Calculated properties

Calculations on Hg7 S2 Se2 Te3 (R3m, No. 160) with PET-OMat-S+D3(BJ) (machine-learned potential) yield a shear modulus (Hill average) of 12.52 GPa, a Young's modulus (Hill average) of 34.31 GPa, an elastic constant C11 of 64.82 GPa, an elastic constant C12 of 33.32 GPa, an elastic constant C13 of 32.17 GPa and an elastic constant C33 of 72.65 GPa.

Calculations on Cu3 In1 S4 Sr1 (Ama2, No. 40) with HSE06 yield a calculated smallest direct gap of 2.066 eV.

Calculations on C7 Si5 Ti2 (R3m, No. 160) with PBEsol yield a formation energy of -0.2 eV/atom.

With MS1, we obtain for AlPO4 (Cmcm) a formation energy of -2.7 eV/atom. Experimentally, AlPO4 (phase not stated) has a formation enthalpy of -1733.8 kJ/mol, or -2.9949 eV/atom (single crystal, 298 K).

With r2SCAN, we obtain for Al2 As1 Ga1 In1 Sb3 (Pm, No. 6) ((001) plane strained biaxially by +1%) a lattice constant a of 7.200 Å, a lattice constant b of 4.379 Å, a lattice constant c of 7.467 Å, a density of 4.787 g/cm³, a mean distance to the nearest neighbour of 2.616 Å and a shortest distance from Ga to its first shell of neighbours of 2.604 Å.

Calculations on SrPtSn (P213) with rMGGAC yield a density of states within about 0.4 eV of the Fermi level of 0.379 states/eV per atom.

With SOGGA, we obtain for Ir4 Mo1 Ni2 W5 (Cm, No. 8) ((001) plane strained biaxially by -1.2%) a density of states within about 0.4 eV of the Fermi level of 0.734 states/eV per atom.

Calculations on C2 Ge3 Pb1 Si14 (Pm, No. 6) ((100) plane strained biaxially by -2%) with r2SCAN yield an energy relative to the unstrained cell of 9.883 meV/atom and a mean in-plane stress, positive in tension of -4.054 GPa.

With HSE12s, we obtain for Ga1 Li2 Rh1 (F-43m, No. 216) a calculated band gap of 0.0 eV.

With HSE06, we obtain for Ba1 O8 P2 Si1 (C2/m, No. 12) ((001) plane strained biaxially by -2.4%) a calculated band gap of 7.4 eV.

Calculations on Al1 B3 Ga4 N8 (Pmm2, No. 25) with r2SCAN0 yield a calculated band gap of 5.2 eV.

With r2SCAN, we obtain for AuPTe (Cm) (-1.2% uniaxial strain along [010]) (remark: doubtful: it relaxed to a cell whose proportions differ from the given one's by over 8%) a density of states within about 0.2 eV of the Fermi level of 0.233 states/eV per atom, a mean Fermi velocity of 6.418 10⁵ m/s, an energy relative to the unstrained cell of 1.244 meV/atom and a uniaxial stress, positive in tension of -1.350 GPa.

Calculations on Hg1 Te2 Zn1 (P3m1, No. 156) with vdW-DF2 yield a formation energy of -0.2 eV/atom.

With r2SCAN, we obtain for In2 Pt3 (P6_3/mmc, No. 194) (uniaxial [1-100] strain of -3%) a volume of 19 Å³/atom.

Calculations on Li3 Mg1 Pd18 V2 (I4mm, No. 107) with r2SCAN yield a volume of 15 Å³/atom.

Calculations on Al4 Cd1 Sb4 Se1 (R3m, No. 160) with r2SCAN yield a hole mass (harmonic mean over directions) of 0.227 m_e.

With HSE06, we obtain for Y3GaO6 (Cmc21) an electron effective mass of 0.46 m_e.

With r2SCAN+D3(BJ), we obtain for I3 O1 P1 (Pmn2_1, No. 31) (uniaxial [001] strain of +0.5%) a volume of 38 Å³/atom.

Calculations on Co2Cu2Ni (P-1) (P-1 order with 61% unlike pairs) with r2SCAN yield an energy relative to the C2/m order of -3.661 meV/atom, a Poisson's ratio (Hill average) of 0.334, a longitudinal speed of sound in a polycrystal of 5.482 km/s, a transverse speed of sound in a polycrystal of 2.739 km/s and an elastic Debye temperature of 410.5 K.

With SCC-DFTB+LJ (tight binding), we obtain for C25H23NO (C2) a calculated band gap of 2.2 eV.

With r2SCAN+rVV10, we obtain for Be1 S2 Sn1 (R-3m, No. 166) (P = 1.5 GPa) a density of states within about 0.2 eV of the Fermi level of 0.148 states/eV per atom.

With PBEsol, we obtain for Fe2 Ni7 (P-62m, No. 189) (+2.4% biaxial strain in (10-10), no Poisson relaxation) a magnetic moment of 1.1 μB/atom.

With r2SCAN+SOC, we obtain for Hf1 In1 Zr6 (Cmmm, No. 65) (Cmmm ordered phase) a calculated band gap of 0.0 eV.

With r2SCAN, we obtain for Pt2Ni2GeSi (P4mm) an elastic constant C33 of 367.7 GPa, an elastic constant C44 of 53.31 GPa, a Poisson's ratio (Hill average) of 0.366, a longitudinal speed of sound in a polycrystal of 4.823 km/s, a transverse speed of sound in a polycrystal of 2.219 km/s and an elastic Debye temperature of 315.7 K.